Calculated properties

| Compound | System | Method | Remark | Result |
|---|---|---|---|---|
| α-cristobalite SiO<sub>2</sub>(101) with 4.9 Q3 silanols (single Si-OH) per nm² | reaction O-Sn(NMe2)3* + NH2 → O-Sn(NMe2)2(NMeCH2)* + NH3 (hydrogen abstraction by a radical; following O-H* + Sn(NMe2)4 → O-Sn(NMe2)3* + HNMe2; the grafted Sn is bonded to one O of the surface), 1.63 nm² surface cell | r2SCAN+rVV10 | - | ZPE correction to the activation barrier, relative to the adsorbed state -0.02 eV; difference in zero-point energy between the transition state and the separated reactants 0.04 eV; ZPE correction to the adsorption energy of the unreacted adsorbed state 0.06 eV; zero-point correction to ΔE<sub>rxn</sub>, from the separated reactants to the separated products 0.03 eV |
| H-covered 4H-SiC(000-1) with bilayer steps, apart from the reacting sites | reaction SiH3* + H* → SiH2* + H2(g) (elimination from an adsorbed fragment; the group's H leaves with the other site's H) at two neighbouring atoms of a step's edge (Si-SiH3 and Si-H), 2.62 nm² surface cell | r2SCAN+rVV10 | - | zero-point energy difference between transition state and initial state -0.14 eV; ΔE<sub>ZPE</sub> of the reaction, with the products at infinite separation -0.17 eV |
| otherwise clean Si(001)-2×1 | reaction C2H5* → H* + C2H4(g) (β-hydride elimination; the group's β H atom goes to a surface Si atom that is two bonds from its site) at the two atoms of one dimer (Si-C2H5 and Si-H), 2.36 nm² cell | r2SCAN+rVV10 | - | zero-point energy difference between transition state and initial state -0.18 eV |
| HfO<sub>2</sub>(-111) (monoclinic, fluorinated surface, 18.3 F/nm²) | etch step *HfF4 + HCl(g) → *HfF4-Cl + H (on 1 O) (HCl splitting its H-Cl bond), 1.31 nm² cell, Hf site starting with 1.96, 1.98 and 2.22 Å bonds to O and 2.01, 2.05, 2.14 and 2.34 Å bonds to F | r2SCAN+rVV10 | the surface is metastable, as it has a lower form | ZPE correction to the activation energy from the adsorbed state -0.05 eV; ΔZPE‡ (separated reactants → TS) 0.01 eV; ZPE correction to the adsorption energy before reaction 0.06 eV; zero-point vibrational energy correction to the reaction energy, separated reactants to product 0.14 eV |
| fluorinated α-Al<sub>2</sub>O<sub>3</sub>(0001), θ(F) = 15.3 nm⁻² | ligand transfer F* + GeCl4 → Cl* + GeFCl3, which hands Cl to a top Al atom (originally bonded to 3 O and 3 F), 1.37 nm² surface cell | r2SCAN+rVV10 | - | ZPE correction to the activation energy from the adsorbed state -0.02 eV; ΔZPE‡ (separated reactants → TS) -0.01 eV; ZPE correction to the adsorption energy before reaction 0.01 eV |
| (110) surface of RuAl with 9.0 terrace F per nm² | etch step *AlF + *F → AlF2(g) (the Al is an adatom, and takes F from the terrace), 1.00 nm² surface cell | r2SCAN+rVV10 | r2SCAN+rVV10's magnetism here may be an artefact | zero-point energy (ZPE) contribution to the barrier height, relative to the path's starting point -0.01 eV |
| clean Rh(111) | reaction AlCl3 → AlCl2* + Cl* (dissociative adsorption), 0.99 nm² surface cell | r2SCAN+rVV10 | r2SCAN+rVV10's magnetism here may be an artefact | ZPE correction to the activation barrier, relative to the adsorbed state -0.01 eV; difference in zero-point energy between the transition state and the separated reactants 0.00 eV; ZPE correction to the adsorption energy of the unreacted adsorbed state 0.01 eV; zero-point vibrational energy (ZPVE) correction to the reaction energy of the product relative to the separated reactants 0.01 eV |
| Si<sub>0.5</sub>Ge<sub>0.5</sub>(100)-(2×1) with its dimer atoms each bearing one F | etch step (*Ge)2SiF2 + HF(g) → (*Ge)SiF3 + *GeH (HF breaking the Si-Ge back bond; once the site has reacted with 1 F2), initial first coordination shell of one Si: F at 1.58, 1.59 Å and Ge at 2.37, 2.37 Å, in-plane cell area 1.22 nm² | r2SCAN+rVV10 | one random arrangement of the alloy | ZPE correction to the activation energy from the adsorbed state -0.12 eV; ΔZPE‡ (separated reactants → TS) -0.05 eV; ZPE correction to the adsorption energy before reaction 0.08 eV; zero-point vibrational energy correction to the reaction energy, separated reactants to product 0.03 eV |
| amorphous InGaZnO<sub>4</sub> surface with an OH density of 6.9 nm⁻² | reaction O-Sn(OMe)3* + H2O → O-Sn(OH)(OMe)2* + MeOH (co-reactant's ligand exchange; following O-H* + Sn(OMe)4 → O-Sn(OMe)3* + MeOH; the grafted Sn is bonded to one O and one OH of the surface), 1.16 nm² surface cell | r2SCAN+rVV10 | one patch of a glass that a learned potential made | ZPE correction to the activation barrier, relative to the adsorbed state -0.04 eV; difference in zero-point energy between the transition state and the separated reactants 0.08 eV; ZPE correction to the adsorption energy of the unreacted adsorbed state 0.12 eV; zero-point correction to ΔE<sub>rxn</sub>, from the separated reactants to the separated products 0.09 eV |
| W(110) with a terrace Br density of 3.5 per nm² | etch step *WBr2 + *Br → WBr3(g) (the W is an adatom, and takes Br from the terrace), 1.13 nm² surface cell | r2SCAN+rVV10 | - | ΔZPE‡ -0.01 eV |
| H-terminated Si<sub>0.75</sub>Ge<sub>0.25</sub>(001)-(2×1) at the in-plane lattice parameter of Si (−1.0% strain) | reaction SiH4(g) + H* → SiH3* + H2(g) (exchange with a surface group; the molecule's Si atom gives one of its own H atoms to the leaving group, and takes the surface's) at a surface Si atom, 2.36 nm² surface cell | r2SCAN+rVV10 | one random arrangement of the alloy | ZPE correction to the activation barrier, relative to the adsorbed state -0.11 eV; difference in zero-point energy between the transition state and the separated reactants -0.07 eV; ZPE correction to the adsorption energy of the unreacted adsorbed state 0.04 eV; zero-point correction to ΔE<sub>rxn</sub>, from the separated reactants to the separated products -0.10 eV |
| clean Ge(001) 2×1 | reaction C (second layer) + Ge (top layer) → C (top layer) + Ge (second layer) (direct exchange between the top two layers; the two bonded atoms swap places directly, with no adatom or vacancy to help), 2.56 nm² surface cell | r2SCAN+rVV10 | - | zero-point energy difference between transition state and initial state -0.02 eV; change in the calculated reaction energy on including ZPE 0.02 eV |